Calculated properties

| formula | space group | system | functional | remark | result |
|---|---|---|---|---|---|
| Cu(hfac)(vtms) adsorbed on Al-terminated θ-CuAl2(001) precovered with 5.5 C2H5 per nm² | - | 1.83 nm² cell, hfac: hexafluoroacetylacetonate, vtms: vinyltrimethylsilane, SiC5H12 | rev-vdW-DF2 | this method missed its lab check on clean surfaces; the surface itself rearranges; it may split as it lands; it binds differently on the clean surface | change in adsorption energy relative to the clean surface (positive = weaker binding) 2.51 eV |
| individual Al ad-atom on Al(111) whose topmost layer has one in four atoms replaced by Ti | - | - | transition-state theory on RPBE with r²SCAN+rVV10's prefactor | not checked against measurements; the added element's arrangement is assumed; only a scale, as the barrier is under 3 kT | jump rate per path along the easiest diffusion direction at 25 °C 1.8e+11 s⁻¹; jump rate per path along the easiest diffusion direction at 100 °C 3.1e+11 s⁻¹; jump rate per path along the easiest diffusion direction at 250 °C 6e+11 s⁻¹; jump rate per path along the easiest diffusion direction at 400 °C 8.5e+11 s⁻¹ |
| GaN(10-10) fully covered with Ga–NH2 and N–H groups (one adsorbate per top-layer Ga or N) | - | band of the rock of NH2 bonded to Ga (mixed with the wag of NH2 bonded to Ga and Hf; twist of NH2 bonded to Ga and Hf; the higher in wavenumber of 2 such; one mode per cell) at the reacting site after the step N-H* + HfCl4 → N-HfCl3* + HCl, 1.0 nm² cell | rev-vdW-DF2 | not checked against measurements; the product may have lower forms | infrared band strength per cell for out-of-plane polarisation 0.6 km/mol |
| iridium silicide IrSi | Pnma, no. 62 | MnP-type structure, axes b < a < c, in tension along [100], other stresses relaxed | r2SCAN | - | tensile modulus at low strain 386 GPa |
| Pca2_1 Hf0.5Zr0.5O2 (001) slab in vacuum (6 cation layers) | - | polar axis c, Hf and Zr in alternate planes, 1×2 cell, with 2 × (OH⁻ added on the positive face and H⁺ added on the negative face), doped with 1 Ce for Hf per 53 Å² cell, dopants in the outermost cation layer at the polarization's positive face | r²SCAN+rVV10 | not checked against measurements | layer-resolved mean bond-vector change on doping, cation layer 1 from the positive polar surface 0.16 angstrom; layer-resolved mean bond-vector change on doping, cation layer 2 from the positive polar surface 0.08 angstrom; layer-resolved mean bond-vector change on doping, cation layer 3 from the positive polar surface 0.03 angstrom; layer-resolved mean bond-vector change on doping, cation layer 4 from the positive polar surface 0.01 angstrom; layer-resolved mean bond-vector change on doping, cation layer 5 from the positive polar surface 0.00 angstrom; layer-resolved mean bond-vector change on doping, cation layer 6 from the positive polar surface 0.00 angstrom |
| bare Mo(110) | - | intact adsorbed Zr(NEtMe)4, coverage 0.65 per nm² | r²SCAN on r²SCAN+rVV10 geometries | - | work function after adsorption 3.15 eV |
| hydroxyl-covered (0001) face of hexagonal La2O3 with an areal density of 10.0 OH nm⁻² | - | reaction O-H* + La(iPrCp)3 → O-La(iPrCp)2* + iPrCpH (first ligand exchange), 1.20 nm² cell | rev-vdW-DF2//r²SCAN+rVV10 | not checked against measurements | E_ads before reaction (negative = bound) -1.80 eV; reaction energy with both reactants and products at infinite separation -0.86 eV; reaction energy for the lowest-energy site found, between separated reactants and separated products -1.17 eV; reaction energy from separated reactants to adsorbed products, before desorption -1.44 eV; E_des (product) 0.58 eV |
| α-cristobalite SiO2(101) with 4.9 F per nm² | - | surface F atom (bonded to Si, and to Hf of the adsorbate; level with the adsorbate-free surface's top heavy atom) beside intact adsorbed Hf(NEtMe)4, coverage 0.61 per nm² | r²SCAN ΔSCF on r²SCAN+rVV10 geometries | its lab check passed, but had no case like this | F 1s binding energy (referenced to the vacuum level of the adsorbate-free surface, calibrated to one measured line) 691.75 eV |
| amorphous Ga-Zn mixed oxide with a molar Ga-to-Zn ratio of 2:1 | - | O atom (bonded to 2 Ga and 1 Zn; 2.75 Å from the defect) at an O vacancy holding two H (charge 0; as two H on metals; the missing O was bonded to 2 Ga and 1 Zn; nearest metals Ga at 2.0 Å, Zn at 2.0 Å, Ga at 2.3 Å, Ga at 3.2 Å and Ga at 3.2 Å) | r2SCAN | not checked against measurements; a learned potential made the glass; with the core hole its sign may differ | initial-state contribution to the O 1s binding energy shift from the average over O atoms in the defect-free film 0.38 eV; O 1s binding energy shift in the initial-state approximation, relative to the same atom without the defect 0.20 eV |
| N-precovered Ir(111) (5.8 N per nm²) with adsorbed CH | - | 1.03 nm² cell | rev-vdW-DF2 | - | shortest adsorbate-to-substrate C–Ir bond distance 1.98 angstrom; adsorbate C–H bond length 1.10 angstrom |
| OH adsorbed on Rh(211) precovered with 5.6 Cl per nm² | - | 1.07 nm² cell | rev-vdW-DF2 | this method missed its lab check on clean surfaces | formation energy w.r.t. H2O(g) + H2(g) 0.11 eV; change in adsorption energy relative to the clean surface (positive = weaker binding) 0.69 eV |
| tetragonal (P42/nmc) ZrO2 with Si on 3.12% of the cation sites and Sn on 3.12% of the cation sites | - | stress-free, one quasi-random Zr30SiSnO64 cell | PBEsol | not checked against measurements | shortest axis of the pseudocubic unit cell 5.063 angstrom; intermediate edge length of the pseudocubic cell 5.065 angstrom; long-axis lattice parameter of the pseudocubic cell 5.182 angstrom |
| 4H-SiC | - | (N_i + S_C) complex, on the hexagonal site of C, net spin 0 μB at charge +1 and 1 μB at charge 0, in a metastable form at charge 0 | r2SCAN | one charge is never the lowest (negative U); from an extrapolated curve; such barriers missed their lab check, and real ones can be far lower | classical electron-capture energy barrier from the crossing of the configuration-coordinate curves, initial charge +1 0.04 eV; Marcus barrier for conduction-band electron capture by the +1 charge state 0.06 eV; Marcus barrier for hole capture in charge state 0 1.86 eV |
| indium phosphide InP | - | (Va_P + Be_In) complex, charge +2, C3v symmetry, local vibrational mode: the highest of 4 found about its light atoms, 2-fold degenerate | r2SCAN | the defect has a further local mode, which wasn't calculated; further local modes may be missing | mode frequency (harmonic) 562 cm⁻¹; ω_harm (64-site cell, 1 k-point) 563 cm⁻¹ |
| chlorinated α-Al2O3(0001) surface holding 5.1 bridging OH and 5.1 terminal Cl per nm² | - | surface Al atom (bonded to 3 O, H and Cl; 1.9 Å below the adsorbate-free surface's top heavy atom) beside the adsorbed product of the step O-H* + SiH2(NEt2)2 → O-SiH2(NEt2)* + HNEt2, coverage 0.73 per nm² | r²SCAN ΔSCF on r²SCAN+rVV10 geometries | its lab check passed, but had no case like this; its calibration, in a metal, may not carry over; the product may have lower forms | Al 2p3/2 binding energy (referenced to the vacuum level of the adsorbate-free surface, calibrated to one measured line) 81.46 eV |
| Co(CO)2 on the Al-precovered (13.2 atoms nm⁻²), Al/Co-terminated CoAl(110) surface | - | 0.91 nm² cell | rev-vdW-DF2 | - | net Bader charge of the adsorbate -1.84 e; work function shift upon adsorption 0.26 eV; ω_max of the adsorbate (harmonic) 1924 cm⁻¹ |
| a 3-atom Mn cluster on bare TaC(100) | - | lowest heaped or upright form | r²SCAN+rVV10 | - | shortest intracluster Mn–Mn distance 2.53 angstrom; d_min to surface C 1.97 angstrom; Bader net charge on the supported cluster (positive = electron-deficient) 0.56 e; m_s of the cluster (Hirshfeld, net) 3.8 Bohr magnetons; E_adh (vs. isolated cluster at its as-adsorbed geometry, positive if bound) 5.61 eV |
| H migration toward the Al-terminated (100) face of NiAl from below | - | 1.5 H atoms/nm², from its most stable site 2.15 to 4.3 Å deep to that up to 2.15 Å deep, no tunneling | r²SCAN+rVV10 + harmonic transition-state theory on rescaled rev-vdW-DF2 geometries and vibrations | not checked against measurements | base-10 logarithm of the rate constant in s⁻¹ at 200 °C 7.1; base-10 logarithm of the rate constant in s⁻¹ at 300 °C 8.1; base-10 logarithm of the rate constant in s⁻¹ at 400 °C 8.9 |
| amorphous Ga-Zn mixed oxide with a molar Ga-to-Zn ratio of 1:2 | - | Zn atom (with a share of the trapped electrons; neighbours O at 1.99, 2.02 and 2.03 Å; nearest metal Zn at 2.61 Å; 1.51 Å from the defect) at an O vacancy (charge 0; the missing O was bonded to 4 Zn; nearest metals Zn at 1.5 Å, Zn at 1.6 Å, Zn at 1.9 Å, Zn at 2.2 Å and Zn at 3.1 Å) | r2SCAN | a learned potential made the glass | increase in s-electron count within the atomic sphere relative to the same atom without the defect 0.05 |
| W | Im-3m, no. 229 | step along the [0-11] direction, of the type produced by an offcut toward (100), on the (211)-oriented surface, unreconstructed, one layer high | RPBE on rescaled PBEsol geometries | not checked against measurements; fitted to a few narrow terraces | inverse-square step repulsion constant A (A/w² contribution to the step energy per length at separation w) -374 meV Å |
| gaseous Ti(NEt2)4 | - | name: tetrakis(diethylamido)titanium | G0W0@ωB97X-D3(BJ)//ωB97X-D3(BJ) | not checked against measurements | ionisation energy of occupied level 7, counted from the highest, degenerate levels grouped 12.1 eV; ionisation energy of occupied level 8, counted from the highest, degenerate levels grouped 12.4 eV; ionisation energy of occupied level 9, counted from the highest, degenerate levels grouped 12.8 eV; ionisation energy of occupied level 10, counted from the highest, degenerate levels grouped 13.1 eV; ionisation energy of occupied level 11, counted from the highest, degenerate levels grouped 13.3 eV; ionisation energy of occupied level 12, counted from the highest, degenerate levels grouped 13.8 eV |
| atomic H adsorbed on Si-terminated tetragonal WSi2(112) precovered with 4.8 CH3 per nm² | - | 1.24 nm² cell | rev-vdW-DF2 | this method missed its lab check on clean surfaces | reaction energy of formation from gaseous H2 -0.36 eV; change in adsorption energy relative to the clean surface (positive = weaker binding) 0.21 eV |
| bare bixbyite In2O3(111) | - | Cl atom (bonded to Hf, and to In of the surface) of intact adsorbed HfCl4, coverage 0.56 per nm² | PBEsol ΔSCF on r²SCAN+rVV10 geometries | not checked against measurements; partly dissociated, with a bond stretched by over 18%; at best metastable, as a reacted form is lower | Cl 2p3/2 XPS chemical shift referenced to the Cl atom bonded to Hf in the free HfCl4 molecule -2.42 eV |
| pristine (10-10)-oriented slab of wurtzite-phase ZnO | - | surface Zn atom (bonded to 3 O, and to N of the adsorbate; level with the adsorbate-free surface's top heavy atom; one of 2 alike) beside the adsorbed product of the step Zr(NMe2)4 → Zr(NMe2)3* + NMe2*, coverage 0.75 per nm² | PBEsol ΔSCF on r²SCAN+rVV10 geometries | its lab check passed, but had no case like this; the product may have lower forms | zinc 2p3/2 core-electron binding energy shift (ΔCEBE) from the same level in the substrate 0.50 eV |